Computed values

According to ωB97M(2)//PBE0-D3(BJ), the gas-phase reaction SiF4(OH2) → SiF4 + H2O (remark: not checked against measurements; a ligand is only loosely held) has a ΔH$_{diss}$(298 K) of the bond of 11.1 kJ/mol.
At the HSE06 ΔSCF on r²SCAN geometries level, a Zn atom (neighbours O at 1.95, 1.96 and 2.00 Å; H at 1.63 Å; nearest metal Ga at 2.95 Å; 1.63 Å from the defect) at an O vacancy holding two H (charge 0; as two H on metals; the missing O was bonded to 2 Ga and 1 Zn; nearest metals Ga at 1.9 Å, Zn at 2.1 Å, Ga at 2.5 Å, Ga at 3.1 Å and Zn at 3.4 Å) in non-crystalline InGaZnO$_{4}$ (remark: not checked against measurements; a learned potential made the glass) shows a Zn 2p core-level binding energy shift relative to the Zn average in the defect-free film of 0.03 eV.
At the rev-vdW-DF2 level, CHC* → C2* + H* on Hf/N-terminated HfN(100) (remark: this method missed its lab check; the program warned about an electronic state) shows an E$_{a}$ from the adsorbed reactant of 1.54 eV.
According to r²SCAN+rVV10, Al,F-codoped polar orthorhombic ZrO$_{2}$ (Pca2₁) with Al on 3.12% of cation sites and F on 1.56% of anion sites (stress-free, one quasi-random Zr31AlO63F cell) (remark: not checked against measurements) has a Hill bulk modulus, B$_{H}$ of 204 GPa and a shear modulus (Voigt–Reuss–Hill average) of 105 GPa.
According to r²SCAN+rVV10, Ir_3 supported on β-Si$_{3}$N$_{4}$ (10$\bar{1}$0) with 4.5 NH$_{2}$ per nm² and 4.5 NH per nm² (lowest flat-lying form) (remark: may include a change of the surface itself) has a minimum Ir-Ir interatomic distance in the cluster of 2.32 Å, a d$_{min}$ to surface N of 2.10 Å, a Bader net charge on the supported cluster (positive = electron-deficient) of -0.44 e, a net spin magnetization of the cluster by Hirshfeld partitioning of 3.0 Bohr magnetons and an adhesion energy relative to the free cluster frozen in its supported geometry (positive = bound) of 4.64 eV.
According to DD-r²SCAN, Al on Zr's site next to a vacancy of O in HfZrO4 (Pc) (an ordered alloy, in its lowest form at each charge) (remark: not checked against measurements) has a lowest eigenvalue of the elastic dipole tensor in charge state -1, with the Fermi level at the VBM (positive for lattice expansion) of -15.6 eV, an intermediate principal value of the elastic dipole tensor (positive = expansive) for charge state -1, Fermi level at the VBM of -11.9 eV and a highest principal component of the elastic dipole tensor, P$_{max}$ (charge state -1, Fermi level at the valence band maximum, positive for expansion of the host) of 0.1 eV.
According to r²SCAN+rVV10, the reaction SiH3CH3(g) → SiH2CH3* + H* (dissociative adsorption; SiH2CH3 goes to the Ga atom and H to the Ge atom) at the two atoms of one dimer (bare Ge and bare Ga) on clean Ge(001)-2×1 (2.56 nm² cell) (remark: not checked against measurements) has a binding energy before reaction (negative if bound) of -0.48 eV and a reaction energy at the most stable site found, from separated reactants to product of -1.05 eV.
At the r2SCAN level, an In atom (bonded to 6 O; 3.99 Å from the defect) at an O vacancy holding one H (charge -1; as H on metal; the missing O was bonded to 3 In and 1 Zn; nearest metals Zn at 1.7 Å, In at 2.1 Å, In at 2.4 Å, In at 2.5 Å and In at 3.5 Å) in amorphous 3:1:2 indium-gallium-zinc oxide (remark: such values missed their lab check, which had only other elements; a learned potential made the glass; it may ionize in a larger cell; metals trap two of the electrons, and in HSE06 such forms are almost never as stable as charge +1) shows a ¹¹⁵In quadrupole coupling C_Q (eQV_zz/h) of 59 MHz and an asymmetry η$_{Q}$ of the quadrupole coupling tensor of 0.06.